Calculated properties

Compound, Space group, System, Method, Remark, Result
antipolar orthorhombic ZrO₂ (Pbca) with 6.25% of the cations replaced by Al and 3.12% of the anions by F, -, "zero stress, one Zr₃₀Al₂O₆₂F₂ special quasirandom structure (SQS)", r²SCAN+rVV10, -, V per cation 33.28 Å³
Si(110):H (1 H per top Si), -, "etch step (*Si)(*SiH)2SiBr + HF(g) → (*Si)(*SiH)SiBrF + *SiH2 (HF breaking the Si-Si chain bond), 1.25 nm² supercell", r²SCAN+rVV10, -, "Δμ_z per cell (TS − initial surface, z pointing out of the surface) -0.12 e Å; Hirshfeld charge on the reacting F atom at the transition state -0.20 e; Hirshfeld charge on the reacting H atom at the transition state 0.02 e; out-of-plane dipole change per cell with the reaction products still adsorbed (relative to the surface before reaction, positive outwards) -0.09 e Å"
interstitial H in amorphous In-Ga-Zn oxide (In:Ga:Zn = 2:2:1), -, "charge -1, with H bonded to Ga at 1.53 Å, and 2.72 Å from the nearest O", r²SCAN, a learned potential made the glass; this method's wavenumbers just missed their lab check, highest H vibrational frequency in the harmonic approximation 2007 cm-1; H Bader charge -0.35 e
the Ir vacancy on Si-terminated MnP-type IrSi(011), -, "ideal cut, lowest-energy termination", PBEsol + transition-state theory with r²SCAN vibrations, "the same calculation in r2SCAN missed its lab check on pure metals' adatoms; the perfect crystal would probably distort at 0 K; a lower path may exist; the crystal distorts easily, so it may depend on the cell", log10 of the defect diffusion coefficient along [100] in cm²/s at 300 °C -18.4
wurtzite AlN, P63mc, "vacancy of Al, charge -2, spin 1/2, about Cs symmetry", DD-PBE0 on HSE06 geometries, -, total aluminum spin population 0.01 electrons; total nitrogen spin population 0.99 electrons
Ru in place of one Si atom 5.3 Å below the Si-terminated ZrSi2(021) surface, -, "axes c < a < b, Ru relaxes off the site", rev-vdW-DF2, -, Ru z-coordinate relative to the top atoms of the clean slab (positive towards vacuum) -3.40 Å; off-center displacement of Ru 1.89 Å; distance from the ruthenium atom to its nearest silicon neighbor 2.27 Å; net Bader charge of Ru -1.55 e; largest atomic displacement in the host lattice 0.31 Å
C-doped polar orthorhombic HfO₂ (Pca2₁) with C on 6.25% of cation sites, -, "zero stress, one Hf₃₀C₂O₆₄ SQS supercell, coherent switching, oxygen moving across the cation planes, Pbcm pathway", HSE06 on r²SCAN+rVV10 geometries, -, calculated band gap (at the transition state) 5.14 eV
"dissociative electron ionisation of an isolated TeO₂F molecule into TeOF⁺, atomic oxygen and 2 outgoing electrons", -, -, CCSD(T)//ωB97X-D3(BJ), not checked against measurements, thermochemical onset at 0 K 11.76 eV
"hydroxylated monoclinic HfO₂(1̄11) (2.3 terminal OH nm⁻², 2.3 bridging OH nm⁻²)", -, "etch step *Hf + *OH + HCl(g) → *Hf-Cl + H2O(g) (HCl turning OH into H2O), surface unit cell of 1.31 nm²", rev-vdW-DF2//r²SCAN+rVV10, not checked against measurements; a barrierless path may exist; a lower path may exist, barrier height measured from the adsorbed state 0.05 eV; apparent activation barrier relative to the separated reactants -0.46 eV
amorphous WO₃ with 4.1 OH/nm² (model of the native oxide on W), -, "full inhibitor layer of pyridine (bound by pyridine + H* → C5H6N*), inhibitor coverage 1.4 nm⁻² (molecules), 1.46 nm² cell", HSE06-D3(BJ)//r²SCAN+rVV10, r2SCAN+rVV10 missed its lab check on layers' densities and losses; one more molecule would fit; one patch of a glass that a learned potential made; this layer may not form, average energy change of the reaction per molecule -1.20 eV; reaction energy for refilling the vacancy left by the most weakly bound molecule -0.88 eV
α-Ge, -, "P interstitial (Pᵢ), ground-state configuration along the migration path", PBEsol, a rival form or path lies close; the same calculation in r2SCAN missed its lab check, "lowest principal value of the force dipole tensor at defect charge q = +1, Fermi level at the top of the valence band (positive when it dilates the crystal) 6.7 eV; middle eigenvalue of the elastic dipole tensor, charge state +1, E_F at the valence band maximum (positive for lattice expansion) 8.9 eV; maximum eigenvalue of the elastic dipole tensor P_ij for q = +1 and E_F = E_VBM (positive = expansive) 15.9 eV"
4H-SiC(0001) passivated with one OH group per surface silicon, -, "gain peak (mostly the antisymmetric deformation of CH3 bonded to Si; the lower in wavenumber of 2 such) in the infrared difference spectrum (after less before, reacting groups only, field normal to the surface, 20 cm-1 line width) of the step O-H* + SiMe3(NMe2) → O-SiMe3* + HNMe2, 1.0 nm² supercell", r²SCAN+rVV10, an idealized termination; the product may have lower forms, harmonic normal-mode frequency 1447 cm-1